Simulation summary

* pseudomorphic V/fcc-Co(110), 2 atomic layers: r2SCAN+rVV10 work function Φ 3.95 eV, minimum first-layer–substrate Co distance 2.54 Å, atoms-in-molecules (AIM) charge per atom of the first layer 0.38 e, magnitude of the Hirshfeld spin moment per top-layer atom 1.47 μB, top-layer d-band center, ε$_{d}$ − E$_{F}$ 0.66 eV
* beta-Ga2O3 (space group C2/m), Bi on Ga's site, in its lowest form at each charge: DFT-r2SCAN (remark: not checked against measurements) algebraically smallest eigenvalue of P$_{ij}$, the elastic dipole tensor, in the 0 charge state (positive if the crystal expands) 17.5 eV, intermediate eigenvalue of the elastic dipole tensor in charge state 0 (positive for lattice expansion) 18.1 eV, highest principal component of the elastic dipole tensor, P$_{max}$ (charge state 0, positive for expansion of the host) 22.6 eV
* MoOI$_{2}$ adsorbed on the Mo(110) surface precovered with 14.3 × 10^14 Si atoms/cm², supercell area of 1.12 nm²: optB88-vdW//rev-vdW-DF2 (remark: the same calculation in rev-vdW-DF2 missed its lab check on clean surfaces; the surface itself rearranges) energy of adsorption (negative = exothermic) -3.46 eV
* amorphous Al2O3 with 7.2 F per nm², Cl atom (bonded to B, and to Al of the surface; Cl-B 2.08 Å, Cl-surface Al 2.25 Å) of intact adsorbed BCl3, coverage 0.90 per nm²: r2SCAN ΔSCF on r2SCAN+rVV10 geometries (remark: not checked against measurements; one small patch, and a learned potential made the glass; the surface is metastable, as it has a lower form; partly dissociated, with a bond stretched by over 18%; at best metastable, as a reacted form is lower; a bond of the surface opens) ΔBE(Cl 2p3/2) vs. Cl bonded to B in BCl$_{3}$(g) -0.69 eV, initial-state contribution to the Cl 2p3/2 core-level shift relative to Cl bonded to B in gas-phase BCl$_{3}$ 0.48 eV, screening term in ΔE$_{B}$(Cl 2p3/2) relative to B-bound Cl in BCl$_{3}$(g) -1.17 eV
* amorphous 1:2:1 indium-gallium-zinc oxide, Zn atom (neighbours O at 1.94, 2.05, 2.07, 2.09 and 2.13 Å; nearest metal Ga at 2.83 Å), quenched, defect-free, sample ID 2: DFT-r2SCAN (remark: not checked against measurements; a learned potential made the glass) initial-state Zn 1s core-level binding energy shift relative to the Zn average in the defect-free film -0.18 eV
* Mo$_{2}$OsB$_{2}$ (space group Pnnm), r2SCAN-relaxed structure, c < a < b: r2SCAN with spin–orbit coupling + Boltzmann transport with a constant mean free path (remark: not checked against measurements) orbital MR (B ⊥ I, Bλ = 100 T nm, three-axis average) 4.0 %, orbital MR (B ⊥ I, Bλ = 1000 T nm, three-axis average) 88 %, ordinary (orbital) longitudinal magnetoresistance averaged over three axes at a field–mean-free-path product of 100 T nm 1.5 %, ordinary (orbital) longitudinal magnetoresistance averaged over three axes at a field–mean-free-path product of 1000 T nm 23 %
* amorphous InGaO_x (In/Ga = 1/5), H atom (neighbours Ga at 1.57 Å (which has 3 O); nearest O at 2.66 and 2.73 Å) at an O vacancy holding one H (charge 0; as H on metal; the missing O was bonded to 1 In and 2 Ga; nearest metals Ga at 1.9 Å, In at 2.1 Å, Ga at 2.1 Å, Ga at 3.1 Å and Ga at 3.6 Å): HSE06 on r2SCAN geometries (remark: a learned potential made the glass; this form is never the stable one in HSE06) s-orbital spin population in the atom's PAW sphere 0.016 electrons
* free-standing (011) slab of monoclinic (P21/c) ZrO$_{2}$ with 6 cation layers, nothing adsorbed on either face: PBEsol on r2SCAN+rVV10 geometries (remark: not checked against measurements) specific surface energy (mean of both faces) 1.49 J/m², E − E(bulk monoclinic P21/c) 586.1 meV per cation, absolute vacuum-level difference between the two surfaces 0.00 eV
* CsCl-type RuAl(110) / C (12.7 atoms/nm²) / CsCl-type RuAl(110) stack, from bottom to top, no twist between close-packed directions: DFT-r2SCAN (remark: an idealized interface; a lower structure may exist) Bader charge per area on the C (positive = electron loss) -11.3 e/nm²
* 4H polytype of SiC (P6₃mc) with nitrogen substituted for 2.08% of its carbon atoms (1.0×10²¹ dopants per cm³), dopants: neutral and periodic, site: quasi-cubic, neighbors: 4 Si, lattice: undoped r2SCAN, site symmetry: 3m, SOC: off: HSE06 on r2SCAN geometries (remark: not checked against measurements; another form is close in energy, and other methods may prefer it) Fermi energy measured from the bottom of the conduction band in the dopant-free host with as many added electrons and a uniform neutralizing background 0.334 eV
* amorphous GaZnO_x (Ga/Zn = 1/5), Zn atom (bonded to 4 O; 3.83 Å from the defect) at interstitial H (charge -1; as H on metal; nearest metals Zn at 1.6 Å, Zn at 1.7 Å, Zn at 2.2 Å, Zn at 2.8 Å and Zn at 3.2 Å): LAK on r2SCAN geometries (remark: such values missed their lab check; a learned potential made the glass; usually not the lowest form at this charge; includes a lasting rearrangement of the glass; the sign means little, as η is near 1) ⁶⁷Zn quadrupole coupling C_Q (eQV_zz/h) 18.3 MHz
* amorphous In-Ga-Zn oxide (In:Ga:Zn = 3:1:1), O atom (bonded to 4 In at 2.06 to 2.20 Å), defect-free, quenched sample 4: DFT-r2SCAN (remark: such values missed their lab check; a learned potential made the glass) electric quadrupole coupling constant C_Q of the O-17 nucleus 1.29 MHz, η (EFG) 0.83